Simulation summary

Compound, System, Method, Remark, ¹⁷O quadrupole coupling constant (C_Q) [MHz], Asymmetry ηQ of the quadrupole coupling tensor
InGaZnO4 quenched into the amorphous state at 270 K ps⁻¹, "O atom (bonded to 2 Ga and 1 Zn; 3.60 Å from the defect) at interstitial H (charge -1; as a hydroxyl; nearest metals Ga at 2.5 Å, Ga at 2.6 Å, Zn at 2.6 Å, Ga at 2.8 Å and Zn at 2.9 Å)", r2SCAN, "such values missed their lab check; a learned potential made the glass; it may ionize in a larger cell; metals trap two of the electrons, and in HSE06 such forms are almost never as stable as charge +1; the sign means little, as η is near 1", 3.84, 0.95